Computed values

Crystal  Case  Theory  Remark  Average cant angle of the tails, measured from the surface normal [deg]
bare (010) facet of the β polymorph of Ga2O3  ordered monolayer of the phosphonic acid C6H7O3P (R-PO(OH)2 → RPO3H* + H*, R = phenyl, H* on a surface anion), molecules packed at 2.91 per nm², 2 to a cell  rev-vdW-DF2  this kind of calculation missed its lab check; such tilts were far too large; protons moved, so the layer isn't quite the equation's product; includes a rearrangement of the surface  26.5
clean Nb(110)  ordered monolayer of the phosphonic acid C12H27O3P (R-PO(OH)2 → RPO3H* + ½ H2, R = dodecyl), molecules packed at 5.21 per nm², 2 to a cell  rev-vdW-DF2  this kind of calculation missed its lab check; such tilts were far too large  25.5
clean Ni(111)  ordered monolayer of C6H6O (R-OH → RO* + ½ H2, R = phenyl), molecules packed at 4.81 per nm², 2 to a cell  rev-vdW-DF2  this kind of calculation missed its lab check; such tilts were far too large  9.5
bare rutile TiO2(110)  ordered monolayer of the carboxylic acid C19H38O2 (R-COOH → RCOO* + H*, R = octadecyl, H* on a surface anion), 5.23 molecules per nm², 2 per cell  rev-vdW-DF2  this kind of calculation missed its lab check; sensitive to the slab's thickness; such tilts were far too large; not every molecule is bonded to the surface; protons moved, so the layer isn't quite the equation's product  26
pristine MgO(100)  ordered monolayer of the sulfonic acid C4H10O3S (R-SO3H → RSO3* + H*, R = butyl, H* on a surface anion), molecules packed at 4.55 per nm², 2 to a cell  rev-vdW-DF2  this kind of calculation missed its lab check; such tilts were far too large  38.5
bare rutile SnO2(110)  ordered monolayer of the phosphonic acid C12H24F3O3P (R-PO(OH)2 → RPO3H* + H*, R = 12,12,12-trifluorododecyl, H* on a surface anion), 3.11 molecules per nm², 2 per cell  rev-vdW-DF2  this kind of calculation missed its lab check; sensitive to the slab's thickness; such tilts were far too large; a proton has passed between the heads, so the equation gives their average form  55.5
bare monoclinic ZrO2(-111)  ordered monolayer of the phosphonic acid C6H2F5O3P (R-PO(OH)2 → RPO3H* + H*, R = pentafluorophenyl, H* on a surface anion), 3.38 molecules per nm², 3 per cell  rev-vdW-DF2  this kind of calculation missed its lab check; such tilts were far too large; protons moved, so the layer isn't quite the equation's product  32
bare CoSi2(111), ending in a Si-Co-Si trilayer  ordered monolayer of the thiol C4H10S (R-SH → RS* + ½ H2, R = butyl), molecules packed at 4.1 per nm², 2 to a cell  rev-vdW-DF2  this kind of calculation missed its lab check; such tilts were far too large  30.5
bare hexagonal La2O3(0001)  ordered monolayer of the carboxylic acid C13H26O2 (R-COOH → RCOO* + H*, R = dodecyl, H* on a surface anion), 3.74 molecules per nm², 2 per cell  rev-vdW-DF2  this kind of calculation missed its lab check; such tilts were far too large; includes a rearrangement of the surface  52
clean Co(0001)  ordered monolayer of the thiol C12H10S (R-SH → RS* + ½ H2, R = biphenyl-4-yl), molecules packed at 4.76 per nm², 2 to a cell  rev-vdW-DF2  this kind of calculation missed its lab check; such tilts were far too large  12.5
bare RuAl(110)  ordered monolayer of the alcohol C12H26O (R-OH → RO* + ½ H2, R = dodecyl), 5.32 molecules per nm², 2 per cell  rev-vdW-DF2  this kind of calculation missed its lab check; r2SCAN+rVV10's magnetism here may be an artefact; such tilts were far too large  24
hydroxylated monoclinic HfO2(001), with 7.6 bridging OH per nm²  ordered monolayer of the aminosilane C16H37NSi (O-H* + R-SiMe2(NMe2) → O-SiMe2R* + HNMe2, R = dodecyl), 2.53 molecules per nm², 2 per cell  rev-vdW-DF2  this kind of calculation missed its lab check; such tilts were far too large  59